DFT results

When rhombohedral Tl3InCl4 in R-3m, No. 166 is calculated with DD-RSH-CAM with spin-orbit coupling, the theoretical energy band gap is 2.45 eV. We ran HSE on trigonal RbAu3Se2 in P-3m1, No. 164 and found that its theoretical energy band gap is 1.95 eV. When cubic Li2MgPb in F-43m, No. 216 is calculated with r²SCAN, the formation energy per atom is -0.34 eV per atom. When AgBiS2 in R-3m is calculated with r²SCAN, the optical dielectric constant is 14.65, the wavenumber of the softest optical phonon is 61 cm⁻¹, the highest Γ-point phonon frequency including LO–TO splitting is 252 cm⁻¹ and the frequency of Ag vibrating in phase with its periodic images is 61 cm⁻¹.